First-principles data

formula, symmetry, theory, remark, result
BeB12H12, C2/c, DFT-HSE06, -, theoretical minimum direct energy gap 6.94 eV
Mo6LiNa3Se8, "P-1, triclinic", r²SCANh, -, theoretical electronic band gap 1.84 eV
BaSi2O2N2, "P21/c, monoclinic", "r²SCAN+U ΔSCF, scaled to measurement", -, est. first 4f-to-5d transition energy of Ce(III) in absorption 3.67 eV
Ba2ScCl7, P21, DFT-HSE06, -, theoretical electronic band gap 5.14 eV
ZnSr2O3, "C2/c, monoclinic", DFT-r2SCAN, -, D_calc 5.30 g/cm3; decomposition energy (negative if stable) 10 meV per atom; cohesive energy per atom 4.79 eV per atom
GeSb2Te, "R3m, rhombohedral", r²SCAN+rVV10, without spin-orbit coupling, theoretical electronic band gap 0.09 eV
Li10Ba5Ge4SiO20, I-4, DFT-r2SCAN, -, compression modulus 85 GPa
(101) Cu2Te3 surface, "Pmma, orthorhombic", DFT-r2SCAN, -, surface energy per unit area 0.20 J/m2
(102) chalcopyrite CuTlS2 surface, -, RPBE, -, DFT (RPBE) adsorption energy for H* -0.42 eV
Ir8In7K15O30, "Cm, monoclinic", DFT-HSE06, -, theoretical electronic band gap 2.76 eV
VSr2SbO6, "Cmc21, orthorhombic", DFT-r2SCAN, -, volume per atom 16.7 Å^3/atom
Cd3Bi2OF10, "P1, triclinic", DFT-HSE06, -, theoretical minimum direct energy gap 5.54 eV
TiHf3Li8N8, "P3m1, trigonal", DFT-r2SCAN, -, magnetization M 0.00 μ_B/atom
(101) monoclinic cupric oxide surface, -, r²SCAN+U+rVV10, -, surface energy per unit area 1.55 J/m2
Nb3WOs, R-3m, DFT-r2SCAN, -, G 110 GPa; Young's modulus 288 GPa
(111) Be4BCl3F8 surface, "Amm2, orthorhombic", DFT-r2SCAN, -, surface energy per unit area 0.42 J/m2